1. tetragonal AlAuSe$_2$(101) (space group P4$_2$/m, tetragonal), terminated by Se over AlSe, from the bulk band edges: r²SCAN+rVV10 ionization potential (IP) 6.4 eV
2. ScRuPdGa (space group F-43m), (100) surface, ending in RuPd over ScGa: r2SCAN meta-GGA workfunction 4.1 eV
3. Be2SeS (space group I-42d), self-trapped electron: r2SCAN meta-GGA (remark: no self-trapped carrier was found) self-trapping energy E$_{ST}$ 0.00 eV
4. monoclinic Ca$_3$MgNi$_2$(201) (space group C2/m, monoclinic), terminated by Ca over Ca and Ni: r²SCAN+rVV10 workfunction 2.8 eV